DD-PBE0 on HSE06 geometries predicts that a sulfur atom occupying an oxygen lattice site in rutile tin dioxide (charge +1, spin 1/2, about C2v symmetry, nucleus: Sn with 6 O at 2.03 to 2.07 Å, 4.84 Å from the atom with the most spin) (remark: this charge is never the stable one; the isotropic part lacks core polarization) has an isotropic ¹¹⁹Sn hyperfine coupling a of 11.2 MHz and an axial ¹¹⁹Sn hyperfine coupling b (A∥ = a + 2b) of 0.30 MHz.